Calculated properties

1. θ-CuAl2 (I4/mcm): r²SCAN enthalpy of formation -0.16 eV/atom; vs experimental value: formation enthalpy = -9.75 kcal/mol (298 K)
2. antimonselite (Sb2Se3): a photovoltaic cell's simulation (drift-diffusion, with HSE06's gap and AMSET on r²SCAN's bands) η_PV (405 nm laser illumination) 23.0 %, fill factor (FF) under a 405 nm laser 81 %, I_sc per watt of incident laser power at 405 nm 327 mA/W, V_oc under 405 nm laser irradiation 0.87 V